Calculated properties

WNb6 [No. 12] by WC -> calculated energy gap 0.00 eV
Ti2Bi [No. 139] by DFT (PBEsol) -> calculated energy gap 0.00 eV
Cs4Na2Li2Te3Se [No. 42] by HSE06 hybrid DFT -> calculated energy gap 3.09 eV
AuGaS2 (010) [No. 9], 4.2 Å thick layer by HISS -> calculated energy gap 3.02 eV
ZrVSe4 [No. 10] by HSE06+D3(BJ) -> calculated energy gap 0.00 eV
MgPtNiAl (110) [No. 216], 8.5 Å thick layer by HSE06 hybrid DFT -> calculated energy gap 0.00 eV
Bi2Sb2S3Te3 [No. 10], nanosheet, number of layers: 1 by HSE06+D3 -> calculated energy gap 0.52 eV
FePdP (100) [No. 129], 5.4 Å thick layer by HSE06 hybrid DFT -> calculated energy gap 0.00 eV